| compound | system | theory | remark | result |
|---|---|---|---|---|
| Ru(0001) (clean surface) | reaction Hthd → thd* + H* (by O-H scission; Hthd = 2,2,6,6-tetramethyl-3,5-heptanedione (enol)), simulation cell cross-section 1.57 nm² | optB88-vdW//r2SCAN+rVV10 | not checked against measurements | energy change from isolated reactants to adsorbed products, surface annealed -2.35 eV |
| surface reaction CH₃N_ads → CH₂N_ads + H_ads on single-crystal Mo(321) | - | r2SCAN+rVV10//rev-vdW-DF2 | not checked against measurements | reaction energy at infinite separation of the adsorbed species -0.70 eV |
| amorphous SiO₂ surface with an OH density of 4.1 nm⁻² | reaction O-H* + TiBr4 → O-TiBr3* + HBr, simulation cell cross-section 1.45 nm² | HSE06-D3(BJ)//r2SCAN+rVV10 | not checked against measurements; one patch of a glass that a learned potential made; the slab has a lower form | reaction energy from the separated reactants to the adsorbed products -0.52 eV; ΔE_rxn (separated reactants → separated products) -0.18 eV; ΔE_des (gaseous product) 0.35 eV |
| reaction HMe-amd* → Me-amd* + H* on Al/Sc-terminated Al3Sc(111) | HMe-amd: N,N'-dimethylacetamidine, Me-amd: N,N'-dimethylacetamidinate | r2SCAN+rVV10//rev-vdW-DF2 | not checked against measurements | reaction energy at infinite separation of the adsorbed species -0.57 eV |
| reaction HCHO* → CH₂* + O* on Ru/Si-terminated CsCl-type RuSi(110) | - | r2SCAN+rVV10//rev-vdW-DF2 | not checked against measurements | reaction energy at infinite separation of the adsorbed species -0.58 eV |
| the reaction SiClI* → SiI* + Cl* on Si-terminated MnP-type RhSi(011) (axes b < a < c) | - | rev-vdW-DF2 | not checked against measurements | reaction energy at infinite separation of the adsorbed species 0.04 eV |
| clean Si₀.₅Ge₀.₅(100)-p(2×2) with buckled dimers | reaction SiCl4 → SiCl3* + Cl*, simulation cell cross-section 1.22 nm² | r2SCAN+rVV10 | not checked against measurements; one random arrangement of the alloy | reaction energy from the separated reactants to the adsorbed products -1.97 eV |
| reaction TaF₅* + AlH₂* → TaF₄* + AlH₂F* on the Al-terminated Al₃Ta(110) surface | - | rev-vdW-DF2 | this method puts whole depositions too far uphill | reaction energy at infinite separation of the adsorbed species -0.77 eV |
| decomposition of adsorbed Si(CH₃)₂(OH) to adsorbed Si(CH₃)(OH) and adsorbed CH₃ on the W(110) surface | - | r2SCAN+rVV10//rev-vdW-DF2 | not checked against measurements | reaction energy at infinite separation of the adsorbed species -0.51 eV |
| surface reaction HF_ads + O_ads → OH_ads + F_ads on Rh(211) | - | RPBE//rev-vdW-DF2 | not checked against measurements | reaction energy at infinite separation of the adsorbed species -0.66 eV |
| reaction of adsorbed EtCp with adsorbed O to form cyclo[C(CHCH₃)CHCHCHCH]* and OH* on the Ir(211) surface | - | r2SCAN+rVV10//rev-vdW-DF2 | not checked against measurements | reaction energy at infinite separation of the adsorbed species -0.37 eV |